Calculated properties

Task: estimate the DFT (r2SCAN) result for the point defect Hf(Mo) in Mo₃Te₄ [R3̄, no. 148] (substitution level 1/12).
Answer: energy of substitution -0.73 eV

Task: estimate the PET-MAD-S 1.6 (machine-learned potential) result for Te substituting for Bi (next to 4 Bi and 4 La) in LaGaBi2 [P6/mmm] (1 in 24).
Answer: energy of substitution -0.63 eV

Task: estimate the hybrid DFT (HSE06) result for the point defect As(Ge) in cubic inverse perovskite Ca₃GeO (substitution level 1/8) (remark: doubtful: it includes the strain energy of another functional's geometry).
Answer: energy of substitution -0.47 eV

Task: estimate the BEEF-vdW result for In substituting for Sc (site 1 of 3) in Y3Sc5S8 [R-3m] (1 in 10) (remark: doubtful: it includes the strain energy of another functional's geometry).
Answer: energy of substitution 2.73 eV

Task: estimate the PET-OMat-S (machine-learned potential) result for the point defect Fe(Mn) (6-fold site) in Cr₃Mn₃Te₈ [R3̄m, no. 166] (substitution level 1/6).
Answer: energy of substitution 0.82 eV

Q: What does r2SCAN+rVV10 give for W substituting for Cr in NbCrN [P4/nmm] (1 in 8)?
A: The energy of substitution is -0.01 eV.

Q: What does DFT (r2SCAN) give for the point defect Mn(Mg) (14-fold site) in Mg₄Sc₅Al [P4/mmm, no. 123] (substitution level 1/16)?
A: The energy of substitution is 0.71 eV.

Task: estimate the DFT-LDA result for the point defect Ti(Zr) in ScZrPd₆ [P4/mmm, no. 123] (substitution level 1/4) (remark: doubtful: it includes the strain energy of another functional's geometry).
Answer: energy of substitution 0.87 eV

Q: What does DFT (r2SCAN) give for the point defect S(Te) in Zr₆CuTe₂ [P31m, no. 157] (substitution level 1/12)?
A: The energy of substitution is -0.59 eV.

Task: estimate the BEEF-vdW result for the point defect Ga(Zr) in zirconium orthosilicate (ZrSiO₄) [I4₁/amd, no. 141] (substitution level 1/6).
Answer: energy of substitution 8.81 eV

Q: What does r2SCAN+D3(BJ)+SOC give for the point defect Lu(Hf) in hafnium triselenide (HfSe₃) [P2₁/m, no. 11] (substitution level 1/8) (remark: doubtful: it includes the strain energy of another functional's geometry)?
A: The energy of substitution is 0.01 eV.

Task: estimate the PET-OMAD-S (machine-learned potential) result for the point defect Ag(Au) (next to 6 Al and 3 Sc) in ScAuAl [P6̄2c, no. 190] (substitution level 1/12).
Answer: energy of substitution 1.14 eV

Q: What does r2SCAN+rVV10 give for the point defect Co(Cu) in stannite CCdTS [I4̄2m, no. 121] (substitution level 1/8) (remark: doubtful: the run may have ended in a false, metastable or unconverged electronic or spin state)?
A: The energy of substitution is 0.74 eV.

Q: What does DFT (r2SCAN) give for the point defect Al(Cd) (site 2 of 3) in ordered Cd₀.₅Zn₀.₅Te [C2, no. 5] (substitution level 1/9) (remark: doubtful)?
A: The energy of substitution is 1.18 eV.

Q: What does r2SCAN+D4 give for the point defect Cu(Ag) in AgAl₃As₂Te₂ [P4̄m2, no. 115] (substitution level 1/4) (remark: doubtful: it includes the strain energy of another functional's geometry)?
A: The energy of substitution is 0.05 eV.

Task: estimate the SOGGA11 result for Sb substituting for Fe (next to 8 Fe) in Fe3Al [Fm-3m] (1 in 24) (remark: doubtful: it includes the strain energy of another functional's geometry).
Answer: energy of substitution 0.89 eV

Task: estimate the DFT (PBEsol) result for the point defect Sn(Ge) (next to 6 Ni and 3 Pd) in PdNiGe [P31m, no. 157] (substitution level 1/9).
Answer: energy of substitution 0.99 eV

Task: estimate the DFT (r2SCAN) result for As substituting for Zn in Cu2ZnSnS4 [I-4] (1 in 4).
Answer: energy of substitution 3.79 eV

Q: What does r2SCAN+D3(BJ)-ATM give for Hf substituting for W (site 3 of 3) in Ti5W3C4 [R3m] (1 in 12)?
A: The energy of substitution is -0.89 eV.

Q: What does PBEsol+D3(BJ) give for the point defect Pb(In) (6-fold site) in In₂Ga₂S₃Te [Pm, no. 6] (substitution level 1/8) (remark: doubtful: it includes the strain energy of another functional's geometry)?
A: The energy of substitution is 0.94 eV.

Q: What does OFR2 give for the point defect Mg(Ca) in ordered Sr₀.₅Ca₀.₅Si₂ [I4̄m2, no. 119] (substitution level 1/5) (remark: doubtful: it includes the strain energy of another functional's geometry)?
A: The energy of substitution is 2.12 eV.

Task: estimate the r2SCAN+D3(BJ) result for Al substituting for Hg (site 4 of 4) in Hg4Zn3Te7 [Cm] (1 in 12) (remark: doubtful).
Answer: energy of substitution -0.16 eV

Q: What does SevenNet-l3i5 (machine-learned potential) give for the point defect N(O) in pyrite iridium dioxide (substitution level 1/16)?
A: The energy of substitution is 2.47 eV.

Task: estimate the DFT (r2SCAN) result for the point defect Y(Nb) in NbIr [P4/mmm, no. 123] (substitution level 1/16) (remark: doubtful).
Answer: energy of substitution 0.62 eV

Q: What does DFT (r2SCAN) give for N substituting for Se (next to 2 Cu and 2 Ge) in orthorhombic Cu2GeSe3 [Imm2] (1 in 15)?
A: The energy of substitution is 1.44 eV.

Q: What does MACE-MPA-0 (machine-learned potential) give for the point defect Nb(Sc) (site 1 of 2) in Sc₄InSnC₂ [P6̄m2, no. 187] (substitution level 1/16)?
A: The energy of substitution is 0.03 eV.

Task: estimate the hybrid DFT (HSE06) result for the point defect Hg(Zn) in zinc diarsenide (ZnAs₂) [P4₃2₁2, no. 96] (substitution level 1/16).
Answer: energy of substitution 0.80 eV

Task: estimate the rVV10 result for the point defect In(Zr) (site 1 of 2) in HfZrSe₂Te₂ [P3m1, no. 156] (substitution level 1/6).
Answer: energy of substitution 2.84 eV

Q: What does hybrid DFT (HSE06) give for Ru substituting for Ca in CaWO4 [I41/a] (1 in 8)?
A: The energy of substitution is 7.65 eV.

Task: estimate the SevenNet-l3i5+D3(BJ) (machine-learned potential) result for the point defect Bi(Se) (site 2 of 3) in Ga₈Te₄Se₃S [P1, no. 1] (substitution level 1/6).
Answer: energy of substitution 1.65 eV

Q: What does r2SCAN+D3(BJ) give for the point defect Ge(P) in montebrasite (LiHAlPO₅) (substitution level 1/4)?
A: The energy of substitution is 5.69 eV.

Task: estimate the r2SCAN+rVV10 result for the point defect Zn(Cd) in FrCdCl₃ [Pm3̄m, no. 221] (substitution level 1/8).
Answer: energy of substitution 0.33 eV